Calculated properties

r²SCAN predicts that RhAgRb2H6 in No. 164 (-4.5% isotropic strain within the (0001) plane) has a volume of 14.9 Å3/atom.